First-principles data

HSE06 gives interstitial H in Hg2ZnTe3 (space group Cc) a transition level above valence band (+1/0) of 0.66 eV and a transition level below conduction band (+1/0) of 0.00 eV. HSE06 gives the S vacancy (V$_\text{S}$) in InGaS$_{3}$ (space group Cmc2$_{1}$) (Wyckoff position 4a (0, 0.06, 0.71)) (remark: further charges may be stable) a transition level above valence band (+2/0) of 1.69 eV, a transition level below conduction band (+2/0) of 1.08 eV, a transition level above valence band (0/-2) of 2.61 eV and a transition level below conduction band (0/-2) of 0.16 eV.